First-principles data

trigonal MoW2GeC4 (No. 156) / HSE03 / calculated energy band gap 0.00 eV